[r²SCAN+SOC] In3AsTe3 in Cm (remark: The undoped crystal's own electrons and holes change the coefficient by 10 μV/K or more up to 10¹⁸ per cm³ at 300 K, up to 10¹⁹ at 600 K and up to 10²⁰ at 900 K, and the second set's often at heavier doping and lower temperature too. Those values, of which some even have their sign reversed, hang on the gap, and on giving electrons and holes the same relaxation time. r2SCAN usually makes a gap too narrow. HSE06 gives these bands a gap of 0.37 eV): undoped carriers of each sign (300 K) = 4.3e+17 per cm³, undoped carriers of each sign (600 K) = 3.5e+18 per cm³, undoped carriers of each sign (900 K) = 1e+19 per cm³
[r²SCAN+SOC] La5GaTe8 in I-4 (remark: The undoped crystal's own electrons and holes change the coefficient by 10 μV/K or more up to 10¹⁸ per cm³ at 900 K, and the second set's often at heavier doping and lower temperature too. Those values hang on the gap, and on giving electrons and holes the same relaxation time. r2SCAN usually makes a gap too narrow. HSE06 gives these bands a gap of 1.38 eV): undoped carriers of each sign (600 K) = 1.5e+15 per cm³, undoped carriers of each sign (900 K) = 1.5e+17 per cm³
[r²SCAN+SOC] HfP2 in Pnma, orthorhombic (remark: The undoped crystal's own electrons and holes change the coefficient by 10 μV/K or more up to 10²¹ per cm³ at 300 K, up to 10²¹ at 600 K and up to 10²¹ at 900 K, and the second set's often at heavier doping and lower temperature too. Those values, of which some even have their sign reversed, hang on the overlap, and on giving electrons and holes the same relaxation time. r2SCAN can close a real gap. HSE06 gives these bands no gap): undoped carriers of each sign (300 K) = 4.4e+20 per cm³, undoped carriers of each sign (600 K) = 4.9e+20 per cm³, undoped carriers of each sign (900 K) = 5.7e+20 per cm³
[r²SCAN+SOC] LiYbSb in Pnma, orthorhombic (remark: The undoped crystal's own electrons and holes change the coefficient by 10 μV/K or more up to 10²¹ per cm³ at 300 K, up to 10²¹ at 600 K and up to 10²¹ at 900 K, and the second set's often at heavier doping and lower temperature too. Those values, of which some even have their sign reversed, hang on the overlap, and on giving electrons and holes the same relaxation time. r2SCAN can close a real gap; The holes are so heavy that they may hop rather than move in bands, which the calculation assumes): undoped carriers of each sign (300 K) = 7.1e+20 per cm³, undoped carriers of each sign (600 K) = 1.5e+21 per cm³, undoped carriers of each sign (900 K) = 2.3e+21 per cm³
[r²SCAN+SOC] Cu2HgSnTe2S2 in Fmm2 (remark: The undoped crystal's own electrons and holes change the coefficient by 10 μV/K or more up to 10²⁰ per cm³ at 300 K, up to 10²⁰ at 600 K and up to 10²¹ at 900 K, and the second set's often at heavier doping and lower temperature too. Those values, of which some even have their sign reversed, hang on the overlap, and on giving electrons and holes the same relaxation time. r2SCAN can close a real gap. HSE06 gives these bands a gap of 0.23 eV): undoped carriers of each sign (300 K) = 3.8e+19 per cm³, undoped carriers of each sign (600 K) = 5.9e+19 per cm³, undoped carriers of each sign (900 K) = 9.4e+19 per cm³
[HSE06+SOC] YMgIn in P-62m, hexagonal: undoped carriers of each sign (300 K) = 2.9e+20 per cm³, undoped carriers of each sign (600 K) = 3.2e+20 per cm³, undoped carriers of each sign (900 K) = 3.8e+20 per cm³
[HSE06+SOC] alpha-GaGeTe: undoped carriers of each sign (600 K) = 1.2e+16 per cm³, undoped carriers of each sign (900 K) = 3.2e+17 per cm³
[r²SCAN+SOC] Al6Ge5 in R-3c (remark: The undoped crystal's own electrons and holes change the coefficient by 10 μV/K or more up to 10¹⁸ per cm³ at 600 K and up to 10¹⁹ at 900 K, and the second set's often at heavier doping and lower temperature too. Those values, of which some even have their sign reversed, hang on the gap, and on giving electrons and holes the same relaxation time. r2SCAN usually makes a gap too narrow. HSE06 gives these bands a gap of 0.78 eV): undoped carriers of each sign (300 K) = 1.2e+14 per cm³, undoped carriers of each sign (600 K) = 1.9e+17 per cm³, undoped carriers of each sign (900 K) = 3.2e+18 per cm³